- ordered Bi₂Sn₀.₅Si₀.₅O₅ (#8): DFT-r2SCAN (remark: doubtful: the cell and its end members may not have kept one structure) enthalpy of mixing ΔH_mix from the Cmc21 end members Bi₂SiO₅ and Bi₂SnO₅ 5.963 meV/atom